DFT results

silver segregated at the Cu(111)∥C-terminated 3C-SiC(-1-1-1) coincidence interface, site of lowest segregation energy, one solute atom per 0.72 nm², near-coincidence match of 13:9 surface cells, in-plane rotation 13.9°, misfit accommodated by straining SiC -1.4% and -1.4% by r2SCAN (remark: an idealized interface, with no sites tried inside the SiC) -> shortest Ag-Cu distance from the solute 2.56 Å, Bader charge of the Ag solute -0.16 e, Hirshfeld magnetic moment of the Ag solute 0.00 μB, Voronoi volume of the Ag solute 12.4 Å³